DFT results

Within HISS, a V_O complex with 2 N replacing 2 neighboring O, near the a-Al2O3/a-InGaZn4O7 interface (0.2 Å into the amorphous Al2O3 from interface 1) (remark: one site in one model; a metastable level in HSE06; a nearby site is lower; a lower state of another sort isn't counted; includes a wider rearrangement of the stack; the same calculation in HSE06 missed its lab check) is found to have a transition level above valence band of amorphous InGaZn4O7 (+1/0) of 2.35 eV.
Within TASK, H interstitial near the amorphous HfO2/amorphous InGaZn4O7 interface (2.7 Å into the amorphous HfO2 from interface 1, bonded to 1 O at charge +1, bonded to 1 Ga + 1 Zn at charge -1) (remark: one site in one model; a metastable level in HSE06; its depth differs with its charge; the same calculation in HSE06 missed its lab check) is found to have a transition level above valence band of amorphous InGaZn4O7 (0/-1) of 0.36 eV.